r2SCAN predicts that the rhombohedral Cs₄CdAsP(112̄0) surface (space group R3m, No. 160) (12.4 Å thin film) has an ionization potential of 2.2 eV.
PBE predicts that a sheet of BiSc₃Se₂Te₄ (remark: doubtful) has an ionization potential of 5.7 eV.
optB86b-vdW predicts that a sheet of Bi₂Se₂Te has an ionization potential of 6.1 eV.
PBEsol predicts that the trigonal ordered ZnSe₀.₅Te₀.₅(112̄0) surface (space group P3m1, No. 156) (4.1 Å thin film) has an ionization potential of 5.8 eV.
LDA gives the (010) surface of In3GaSb4 (space group Cm) (6.9 Å film) an ionization potential of 4.8 eV.
PBEsol+D3(BJ) gives the (11-20) surface of InAl2P3 (space group P3m1) (8.0 Å film) an ionization potential of 5.5 eV.
PBE predicts that the monoclinic ordered Ga₀.₂₅Al₀.₇₅N(010) surface (space group Cm, No. 8) (7.8 Å thin film) has an ionization potential of 5.7 eV.
PBEsol predicts that the wurtzite GaP(112̄0) surface (7.8 Å thin film) has an ionization potential of 5.6 eV. In the lab, GaP (F-43m) shows an ionisation energy of 6.05 eV.